[DFT (r2SCAN)] KZrS2 (space group R-3m) (remark: the lattice has imaginary phonons at 295 K in one or more functionals): a-axis length of the hexagonal cell = 3.745 Å, lattice parameter c (hexagonal setting) = 22.236 Å
[rev-vdW-DF2//r²SCAN+rVV10] bare W(110) slab, inhibitor layer of C6H6 (bound by C6H6 → C6H5* + ½ H2), 1.48 nm² surface unit cell (remark: r2SCAN+rVV10 missed its lab check on layers' densities and losses): saturation coverage, until sites run out or further molecules gain over 2.0 eV less than the first = 2.7 molecules per nm²